formula & space group & case & theory & remark & ω_max(Γ) [cm^-1] \\
\hline
Zr4AgCu & C2/m & - & PET-OMAD-S (machine-learned potential) & without LO-TO splitting & 214 \\
HgCdSe2 & P3m1 & under 2 GPa & MACE-MPA-0 (machine-learned potential) & without LO-TO splitting & 172 \\